First-principles data

Q: What does r²SCAN ΔSCF give for a Ga atom (neighbours O at 1.82, 1.85 and 1.85 Å; H at 1.66 Å; nearest metal Zn at 3.02 Å; 1.66 Å from the defect) at an O vacancy holding two H (charge +2; as one H on metal and a hydroxyl; the missing O was bonded to 1 In, 1 Ga and 1 Zn; nearest metals In at 2.0 Å, Ga at 2.0 Å, Zn at 2.5 Å, Zn at 2.9 Å and Ga at 2.9 Å) in a-InGaZnO4 (cooling rate 3 K/ps) (remark: not checked against measurements; a learned potential made the glass; without the cell's charged background, about 0.2 eV higher per unit of positive charge)?
A: The core-level Ga 2p binding-energy shift (relative to its element's mean in the defect-free film) is 0.36 eV.